Calculated properties

With PET-OMat-S (machine-learned potential), we obtain for a neutral N interstitial in YNi11Si (C2/m) (26-atom cell, from the pure elements) a formation energy of -0.18 eV.
With r²SCAN, we obtain for a titanium-on-yttrium substitution (Ti_Y) in YCu2Zn3 (#191) (substitution level 1/6) a density of states within about 0.4 eV of the Fermi level of 0.451 states/eV per atom.